DFT results

bare TiN(100) slab, reaction [C5H7O2]* + Ru(cymene)(chd) → [C5H7O2]Ru(cymene)* + chd (Ru(cymene)(chd) = (1,3-cyclohexadiene)(p-cymene)ruthenium) at a full inhibitor layer of acetylacetone (enol) (bound by Hacac → C5H7O2* + ½ H2; 3.4 per nm²), lateral cell area 1.78 nm², under 10 Pa of gas / transition-state theory on rev-vdW-DF2//r2SCAN+rVV10 (remark: not checked against measurements; from a constrained structure, not a true saddle; its electronic state is in doubt; with estimated vibrations) / Arrhenius activation energy for reaction from the adsorbed state (250 °C): 5.56 eV / log10 of the rate constant from the adsorbed state in s⁻¹ at 250 °C: -40.9
CoSi$_2$(111) terminating in a Si-Co-Si sandwich layer, without adsorbates, reaction MoO2Cl2 → MoO2Cl* + Cl* at a full inhibitor layer of aniline (bound by aniline → C6H6N* + H*; 3.6 per nm²), lateral cell area 1.10 nm², under 10 Pa of gas / transition-state theory on r2SCAN+rVV10 (remark: not checked against measurements; from a constrained structure, not a true saddle; the inhibitors move aside, over an unknown barrier; the top may be a constrained point on the way into the layer; with estimated vibrations) / Arrhenius activation energy for reaction from the adsorbed state (400 °C): 0.89 eV / log10(ν / s⁻¹) of the reaction out of the adsorbed state at 400 °C: 12.2 / log10 of the rate constant from the adsorbed state in s⁻¹ at 400 °C: 5.5 / base-10 logarithm of the reverse rate coefficient in s⁻¹ at 400 °C: -3.8 / base-10 logarithm of the reactive sticking coefficient, 400 °C: -7.5
alpha-cristobalite SiO$_2$(101) with 4.9 surface NH$_2$ sites/nm², reaction Mo(CO)6 → Mo(CO)5* + CO, lateral cell area 1.63 nm², under 10 Pa of gas / transition-state theory on r2SCAN+rVV10 (remark: this method missed its lab check on sticking probabilities; the slab has a lower form; the surface is metastable, as it has a lower form) / Arrhenius activation energy for reaction from the adsorbed state (250 °C): 1.10 eV / log10(ν / s⁻¹) of the reaction out of the adsorbed state at 250 °C: 12.7 / log10 of the rate constant from the adsorbed state in s⁻¹ at 250 °C: 2.1 / base-10 logarithm of the reverse rate coefficient in s⁻¹ at 250 °C: 6.1 / base-10 logarithm of the reactive sticking coefficient, 250 °C: -10.6
amorphous Ta2O5 with 4.7 OH per nm², carrying the product of O-H* + Mo(NMe2)4 → O-Mo(NMe2)3* + HNMe2 (with further changes of bonds), reaction Mo(NMe2)2(NMe2·H)* + H2 → MoH(NMe2)(NMe2·H)* + HNMe2, lateral cell area 1.27 nm², under 10 Pa of gas / transition-state theory on rev-vdW-DF2//r2SCAN+rVV10 (remark: not checked against measurements; one patch of a glass that a learned potential made; the precursor's own reaction is doubtful; the slab has a lower form) / Arrhenius activation energy for reaction from the adsorbed state (250 °C): 0.97 eV / log10 of the rate constant from the adsorbed state in s⁻¹ at 250 °C: 1.8 / base-10 logarithm of the reverse rate coefficient in s⁻¹ at 250 °C: 7.0 / E$_a$ for desorption of the gaseous product (Arrhenius, 250 °C): 0.53 eV / common logarithm of k$_{des}$ in s⁻¹ for the volatile product at 250 °C: 12.4 / base-10 logarithm of the reactive sticking coefficient, 250 °C: -11.2